When Ni7GaSi2 (I4/mmm) is calculated with r2SCAN, the average partial charge on nickel by Bader partitioning is -0.24 e, the average partial charge on gallium by Bader partitioning is 0.41 e and the average partial charge on silicon by Bader partitioning is 0.63 e.
We ran r2SCAN on Nb3Mo2Rh (Cmmm, no. 65) and found that its average partial charge on niobium by Bader partitioning is 0.81 e, its average partial charge on molybdenum by Bader partitioning is -0.56 e and its average partial charge on rhodium by Bader partitioning is -1.29 e.
We ran r2SCAN on Ca2InGa3Al4 (P-4m2, no. 115) and found that its average partial charge on calcium by Bader partitioning is 1.39 e, its average partial charge on indium by Bader partitioning is -1.05 e, its average partial charge on gallium by Bader partitioning is -1.80 e and its average partial charge on aluminum by Bader partitioning is 0.92 e.
We ran r2SCAN on Sc4Rh2CuIn (R-3m) and found that its average partial charge on scandium by Bader partitioning is 1.53 e, its average partial charge on rhodium by Bader partitioning is -1.98 e, its average partial charge on copper by Bader partitioning is -1.15 e and its average partial charge on indium by Bader partitioning is -1.01 e.